reaction WH2Cp2(g) + 26 O3(g) → W(s) + 10 CO2(g) + 26 O2(g) + 6 H2O(g) by CCSD(T) with measured sublimation enthalpies => enthalpy change of the reaction at 298 K -98.95 eV